With r2SCAN+rVV10, we obtain for the (001) surface of Sr5As4 (Cmce) (ending in 2 Sr over As) a surface energy per unit area of 0.7 J/m2.